Calculated properties

Within revTPSS, ScAlN2 [P-4m2] is found to have an electron effective mass m* of 0.60 m_0.